Calculated properties

At the DFT (PBEsol) level, the (010) surface of TiNbSi2 [Immm] (4.5 Å film) shows a work function Φ of 3.80 eV. According to DFT (PBE), the (10-10) surface plane of Re3Co [P63/mmc, No. 194] (13.8 Å film) has a work function Φ of 4.72 eV. According to r2SCAN meta-GGA, a film, in (010) orientation, of TiRuO4 (about 13 Å thick ({110} on the underlying tetragonal axes), with Se for the outermost O) (remark: doubtful) has a work function Φ of 5.26 eV. According to DFT (PBE), the (100) surface plane of IrCuAl4 [I422, No. 97] (6.1 Å film) has a work function Φ of 4.33 eV.